DFT results

Formula & Space group & System & Method & Remark & Result \\
\hline
Co4HfZrSi4 & C2/m & (010) surface, 7.5 Å film & PBE & - & near-Fermi-level density of states (DOS, window half-width ≈ 0.2 eV) 1.047 states/eV per atom \\
hcp aluminum(10$\bar{1}$0) & - & 12.3 Å thick & PBE & - & near-Fermi-level density of states (DOS, window half-width ≈ 0.2 eV) 0.432 states/eV per atom \\
TiMo & Cmmm & (010) surface, 16.4 Å film & r²SCAN & - & near-Fermi-level density of states (DOS, window half-width ≈ 0.2 eV) 1.080 states/eV per atom \\
rhombohedral RuCoAl$_{4}$ & R$\bar{3}$m, No. 166 & - & MS2 & - & near-Fermi-level density of states (DOS, window half-width ≈ 0.2 eV) 0.509 states/eV per atom \\
orthorhombic ordered Zr$_{0.5}$Ti$_{0.5}$Si(100) & Pmn2$_{1}$, No. 31 & 7.4 Å thick & PBE & - & near-Fermi-level density of states (DOS, window half-width ≈ 0.2 eV) 0.594 states/eV per atom \\
ω-titanium(10$\bar{1}$0) & - & 10.6 Å thick & PBEsol & - & near-Fermi-level density of states (DOS, window half-width ≈ 0.2 eV) 1.332 states/eV per atom \\
CoPd & - & thin (100)-oriented layer, approx. thickness: 8 Å, orientation: {110} (parent cubic basis) & LDA & - & near-Fermi-level density of states (DOS, window half-width ≈ 0.2 eV) 1.135 states/eV per atom; electron spin polarization in an energy window around E$_{F}$ -72.85 %; largest atomic spin magnetic moment 1.997 μB \\
B2 MgAu(110) & Pm$\bar{3}$m, No. 221 & 4.6 Å thick & PBEsol & doubtful & near-Fermi-level density of states (DOS, window half-width ≈ 0.2 eV) 0.440 states/eV per atom \\
MnP-type ruthenium monophosphide(100) & - & 5.5 Å thick & PBE & - & near-Fermi-level density of states (DOS, window half-width ≈ 0.2 eV) 1.076 states/eV per atom \\
orthorhombic NbMo(010) & Cmmm, No. 65 & 9.2 Å thick & AM05 & - & near-Fermi-level density of states (DOS, window half-width ≈ 0.2 eV) 0.892 states/eV per atom \\
pyrite-type iridium oxide(001) & - & 4.9 Å thick & PBE & - & near-Fermi-level density of states (DOS, window half-width ≈ 0.2 eV) 0.795 states/eV per atom \\
orthorhombic ordered WGe$_{0.5}$Si$_{1.5}$(010) & Amm2, No. 38 & 4.6 Å thick & PBEsol & - & near-Fermi-level density of states (DOS, window half-width ≈ 0.2 eV) 0.801 states/eV per atom \\
Pd & Fm-3m & - & revPBE & - & near-Fermi-level density of states (DOS, window half-width ≈ 0.2 eV) 2.131 states/eV per atom; average Fermi velocity 2.865 10⁵ m/s \\
α-molybdenum digermanide(001) & - & 4.3 Å thick & rev-vdW-DF2 & - & near-Fermi-level density of states (DOS, window half-width ≈ 0.2 eV) 0.848 states/eV per atom \\
orthorhombic Si$_{3}$CSn$_{2}$(010) & Imm2, No. 44 & 17.7 Å thick & vdW-DF-cx & - & near-Fermi-level density of states (DOS, window half-width ≈ 0.2 eV) 0.224 states/eV per atom \\
monoclinic NiCuSe$_{2}$S$_{2}$(110) & P2/m, No. 10 & 8.7 Å thick & LDA & - & near-Fermi-level density of states (DOS, window half-width ≈ 0.2 eV) 0.595 states/eV per atom \\